With r²SCAN on HSE06 geometries, we obtain for Mg on Hf's site next to a vacancy of O in HfO2 [Pca21] (charge -1, spin 1/2, on the O site with 3 Hf at a mean 2.10 Å, about C1 symmetry, nucleus: Hf with 6 O at 2.01 to 2.23 Å, 3.56 Å from the atom with the most spin) (remark: the electron may be partly the host's own) a N↑ − N↓ in the atom's Voronoi cell of 0.203 electrons.